Calculated properties

At the HSE06 level, the C_N-Ge_Al associate in wurtzite AlN (charge -1, spin 1/2, about Cs symmetry, nucleus: Al with 4 N at 1.87 to 1.91 Å, 2.95 Å from the atom with the most spin, mean of 2 alike) (remark: this charge is never the stable one) shows a quadrupole coupling eQVzz/h of ²⁷Al of -3.58 MHz, a field-gradient asymmetry η of 0.37, a net spin on the atom (in its Voronoi cell) of 0.032 electrons, a net s spin on the atom (in its PAW sphere) of -0.001 electrons and a net d spin on the atom (in its PAW sphere) of 0.003 electrons.